Crystal, Method, Remark, Distance to the nearest Ru atom (at the easiest hop's saddle) [Å], Height above the clean surface's outermost atom (at the easiest hop's saddle) [Å], Bader charge (at the easiest hop's saddle) [e], Magnitude of its Hirshfeld spin moment (at the easiest hop's saddle) [μB]
a single Co adatom on Ru(0001) with Pd in a quarter of its top layer, r2SCAN+rVV10, the added element's arrangement is assumed, 2.34, 1.83, 0.30, 2.27